Simulation summary

At the r²SCAN level, MnCo2PtN (P4/mmm) shows an interband ε2 averaged over 800–2500 nm of 30. According to r²SCAN, LaY2TaO7 (Cmcm) has a bulk modulus K of 167 GPa. According to r²SCAN, Ba5NbN4F2 (Amm2) has an average Bader volume of Ba of 27.0 Å³, an average Bader volume of Nb of 12.9 Å³, an average Bader volume of N of 19.4 Å³ and an average Bader volume of F of 15.3 Å³. According to r²SCAN, Au5In4Sn (I4/m) has an interband ε2 averaged over 800–2500 nm of 41.